Ruthenium at an interstitial site (Ruᵢ) in α-GaN (charge +1, spin 1/2, about Cs symmetry, nucleus: Ga with 4 N at 1.93 to 1.95 Å, 3.93 Å from the atom with the most spin) was studied in HSE06 (remark: this charge is never the stable one), where its quadrupole coupling eQVzz/h of ⁶⁹Ga equals -5.65 MHz, its field-gradient asymmetry η equals 0.67, its net spin on the atom (in its Voronoi cell) equals 0.010 electrons, its net s spin on the atom (in its PAW sphere) equals 0.002 electrons, its net p spin on the atom (in its PAW sphere) equals 0.005 electrons and its net d spin on the atom (in its PAW sphere) equals 0.001 electrons.
Within PBEsol on HSE06 geometries, a beryllium substitutional on gallium paired with a germanium substitutional on gallium (BeGa–GeGa) in monoclinic Ga₂O₃ (charge +1, spin 1/2, on the Ga site with 4 O at a mean 1.84 Å and the Ga site with 4 O at a mean 1.84 Å, about C1 symmetry, nucleus: Ga with 6 O at 1.91 to 2.12 Å, 2.12 Å from the atom with the most spin) is found to have a quadrupole coupling eQVzz/h of ⁶⁹Ga of 18.9 MHz and a net spin on the atom (in its Voronoi cell) of -0.006 electrons.